Simulation summary

1. MgGaF5 in C2221: r²SCAN+rVV10 theoretical band gap Eg 6.8 eV
2. η-Nb3Cr3C: r2SCAN heat of formation -0.1 eV/atom